{"formula": "Nb2O5 glass", "case": "reaction Nb-O + NH3 → Nb-NH2 + H-O of one molecule with one Nb-O bond, single reaction site picked for a low TS: breaking bond 1.84 Å, first shell of attacked Nb 5 O, first shell of leaving O 2 Nb, angle at leaving atom 132°", "xc": "r²SCAN+rVV10", "remark": "a learned potential made the glass; other bonds change too", "zero-point correction to the energy of the molecule beside the bond before it reacts (relative to the free gas and the empty glass) [eV]": 0.14, "zero-point correction to the transition-state energy (relative to the free gas and the empty glass) [eV]": -0.01, "zero-point correction to the reaction energy (from the free gas and the empty glass) [eV]": 0.13}
{"formula": "InGaZnO4 glass", "case": "reaction Ga-O + NH3 → Ga-NH2 + H-O of one molecule with one Ga-O bond, one representative site: d(Ga–O) = 1.84 Å, attacked Ga neighbors 4 O, leaving O neighbors 2 Ga + 1 Zn, ∠Ga–O–X = 115°, 122° from this bond", "xc": "r²SCAN+rVV10", "remark": "a learned potential made the glass; other bonds change too; includes a lasting rearrangement of the glass", "zero-point correction to the energy of the molecule beside the bond before it reacts (relative to the free gas and the empty glass) [eV]": 0.16}
{"formula": "densified amorphous SiO2 network", "case": "reaction Si-O + HCl → Si-Cl + H-O of one molecule with one Si-O bond, one representative site, d(Si–O) = 1.63 Å, ∠Si–O–Si = 124°, attacked Si bound to 4 O, leaving O to 2 Si", "xc": "r²SCAN+rVV10", "remark": "the glass is a bond-switching model", "zero-point correction to the energy of the molecule beside the bond before it reacts (relative to the free gas and the empty glass) [eV]": 0.09}